Calculated properties

- (10-10) CaSnN2 surface in R-3m, rhombohedral, 9.5 Å film: DFT-PBEsol surface energy 2.3 J/m²
- (1 0 0) Fe2AlB2 surface in P4/mbm, tetragonal, 8.3 Å film: PET-OMat-S (machine-learned potential) surface energy 2.3 J/m²
- (0 1 0) La3Al4Ge2 surface in C2/m, monoclinic, 4.3 Å film: PET-OMat-S (machine-learned potential) surface energy 1.0 J/m²
- (1 1 0) TiMo3 surface in Fm-3m, cubic, 8.8 Å film: DFT (r2SCAN) surface energy 2.7 J/m²
- (1 0 0) Cs2MgBr4 surface in I4/mmm, tetragonal, 5.4 Å film: r²SCAN+SOC (remark: doubtful: it includes the strain energy of another functional's geometry) surface energy 0.1 J/m²
- (1 0 0) Mg6AgAl surface in I4/mmm, tetragonal, 11.2 Å film: HSEsol (remark: doubtful: it includes the strain energy of another functional's geometry) surface energy 0.8 J/m²
- Ba2Cd in I4/mmm, (110) surface, 8.9 Å film: PBEsol+SOC surface energy 0.4 J/m²
- Au5Cu4Ga2 in C2/m, (001) surface, 9.6 Å film: r²SCAN-L (remark: doubtful: it includes the strain energy of another functional's geometry) surface energy 0.7 J/m²
- (1 0 0) Ba2Sr3Ca4 surface in C2/m, monoclinic, 8.3 Å film: DFT-PBEsol surface energy 0.5 J/m²
- (0 1 0) SiC surface in Amm2, orthorhombic, 6.3 Å film: r²SCAN+rVV10 surface energy 2.9 J/m² [experiment: SiC (hexagonal, P63mc): mean surface energy 3 J/m²]
- (11-20) K4HgP2 surface in R-3m, rhombohedral, 5.6 Å film: PET-OMat-S (machine-learned potential) surface energy 0.2 J/m²
- (1 1 0) K2Se5 surface in C2/m, monoclinic, 12.3 Å film: DFT (LDA) (remark: doubtful: it includes the strain energy of another functional's geometry) surface energy 0.3 J/m²
- (0 0 1) tetragonal CsReO4 surface in I4_1/amd, tetragonal, 14.7 Å film: DFT (r2SCAN) surface energy 0.1 J/m²
- (1 0 0) InPd4Sb3 surface in Imm2, orthorhombic, 8.1 Å film: rMS-RPBEl (remark: doubtful: it includes the strain energy of another functional's geometry) surface energy 0.9 J/m²
- MgHg3ZnTe5 in R3m, (11-20) surface, 6.8 Å film: DFT-PBEsol surface energy 0.2 J/m²
- (0 1 0) KTlCdSnTe4 surface in I222, orthorhombic, 12.6 Å film: r²SCAN+SOC surface energy 0.2 J/m²
- (10-10) C14 Laves phase LuRe2 surface, 4.6 Å film: DFT (r2SCAN) surface energy 2.6 J/m²
- (1 0 0) SrTiO3 surface in P2_1/m, monoclinic, 5.4 Å film: LDA+U (remark: doubtful: it includes the strain energy of another functional's geometry) surface energy 0.9 J/m²
- Mn2CoSn in F-43m, (110) surface, 4.2 Å film: DFT (r2SCAN) (remark: doubtful: it includes the strain energy of another functional's geometry) surface energy 0.8 J/m²
- (10-10) V2ZnN surface in P6_3/mmc, hexagonal, 5.0 Å film: DFT (r2SCAN) surface energy 2.3 J/m²
- Co3Ni2 in R-3m, (10-11) surface, 6.3 Å film: DFT (LDA) (remark: doubtful: it includes the strain energy of another functional's geometry) surface energy 3.4 J/m²
- TaNbWSi6 in Fmm2, (110) surface, 8.0 Å film: hybrid DFT (HSE06) (remark: doubtful: it includes the strain energy of another functional's geometry) surface energy 2.5 J/m²
- (1 1 0) Mo8Ru surface in I4/mmm, tetragonal, 19.8 Å film: r²SCAN+SOC (remark: doubtful: it includes the strain energy of another functional's geometry) surface energy 3.1 J/m²
- (11-20) ordered Cd0.5Hg0.5S surface in R3m, rhombohedral, 6.2 Å film: DFT-PBEsol surface energy 0.4 J/m²
- (11-20) Si3CGe2 surface in P3m1, trigonal, 7.3 Å film: DFT-PBEsol surface energy 0.7 J/m²
- (1 1 0) RuCo2GeSi2 surface in P4mm, tetragonal, 6.1 Å film: DFT-PBEsol surface energy 1.2 J/m²
- ZrGeO4 in I41/a, (101) surface, 13.3 Å film: LAK (remark: doubtful: it includes the strain energy of another functional's geometry) surface energy 1.7 J/m²
- (1 0 0) V3Si2 surface in P4/mbm, tetragonal, 12.6 Å film: DFT (LDA) (remark: doubtful: it includes the strain energy of another functional's geometry) surface energy 3.1 J/m²
- SrAu2ZnSn in I-4m2, (100) surface, 6.6 Å film: PET-OMAD-S (machine-learned potential) surface energy 0.8 J/m²
- (1 1 0) Ti4Ta4W3 surface in C2/m, monoclinic, 4.5 Å film: EAM (force field) surface energy 2.0 J/m²
- (0 0 1) SrAg2GeS4 surface in I222, orthorhombic, 3.8 Å film: optB88-vdW (remark: doubtful: it includes the strain energy of another functional's geometry) surface energy 0.6 J/m²
- (1 0 0) CaGa2SiN4 surface in I-42m, tetragonal, 4.9 Å film: HISS+SOC (remark: doubtful: it includes the strain energy of another functional's geometry) surface energy 2.3 J/m²